Computed values

ordered WS1.5Te0.5 in P-3m1, P3m1 site ordering, fraction of unlike pairs = 5% | PBE+D3(BJ) | ΔEf: -0.69 eV/atom
CsCd4As3 in R-3m | r²SCAN+D3(BJ)-ATM (remark: doubtful: it includes the strain energy of another functional's geometry) | ΔEf: -0.34 eV/atom
InGaSbAs in Pmm2 | PET-OMat-S (machine-learned potential) | ΔEf: -0.17 eV/atom
Pb3ZrPtS7 in I4mm | PBEsol | ΔEf: -0.53 eV/atom
Ni2AsSb in P-6m2 | PBEsol | ΔEf: -0.29 eV/atom
In3AlGaSb5 in Cm | PBEsol | ΔEf: -0.09 eV/atom
BeSiCS, 2D slab | RPBE+D3+SOC | ΔEf: 0.17 eV/atom
ZrTa2C3 in C2/m | PBEsol (remark: doubtful: it includes the strain energy of another functional's geometry) | ΔEf: -0.80 eV/atom